Simulation summary

Ru3IrGa4 (R-3m) by DFT (LDA) (remark: doubtful: it includes the strain energy of another functional's geometry) => enthalpy of formation -0.33 eV atom⁻¹
MoIrCo6 (P4/mmm) by DFT (LDA) (remark: doubtful: it includes the strain energy of another functional's geometry) => enthalpy of formation 0.00 eV atom⁻¹
NdCu2GeP (I4mm) by DFT-r2SCAN => enthalpy of formation -0.61 eV atom⁻¹
VPd2Au (Cmcm) by DFT-PBEsol (remark: not the ground state) => enthalpy of formation -0.18 eV atom⁻¹
MgCdZn2O4 (Pmm2) by DFT-HSE06 => enthalpy of formation -1.70 eV atom⁻¹
Ni2Cr3O8 (Cmc21) by PBE+U => enthalpy of formation -1.77 eV atom⁻¹
LuScB2O6 (R-3) by DFT-r2SCAN => enthalpy of formation -3.31 eV atom⁻¹
AgNi8CuSn2 (P3m1) by MACE-MPA-0 (machine-learned potential) => enthalpy of formation 0.04 eV atom⁻¹
La2S2Te (I4/mmm) by DFT-HSE06 (remark: doubtful: it includes the strain energy of another functional's geometry) => enthalpy of formation -2.03 eV atom⁻¹
BaAg2TlSe4 (I-42m) by DFT-PBEsol => enthalpy of formation -0.61 eV atom⁻¹
V5WRu4 (P4/mmm) by DFT-HSE06 => enthalpy of formation -0.34 eV atom⁻¹
PbSnZn2Te4 (P3m1) by DFT-PBEsol => enthalpy of formation -0.21 eV atom⁻¹